Formula; Symmetry; System; Theory; Surface energy σ [J/m²]
In2Cr3O12; R-3; (11-26) surface, no spin; r²SCAN; 0.55